DFT results

We ran rev-vdW-DF2 on CH3CHC(O)CCHCHC/Ir(111) and found that its shortest adsorbate-to-substrate C–Ir bond distance is 1.98 Å, its shortest adsorbate-to-substrate O–Ir bond distance is 2.11 Å, its maximum C-C bond length within the adsorbate is 1.51 Å and its C–O bond length in the adsorbate is 1.31 Å.